DFT results

gaseous V(NtBu)F3⁺, doublet, cation of: (tert-butylimido)trifluorovanadium by ωB97X-D3(BJ) (remark: the ion is at best metastable) -> lowest Hirshfeld spin population among the fluorine atoms -0.05, maximum Hirshfeld net spin (α − β) at any one fluorine centre 0.04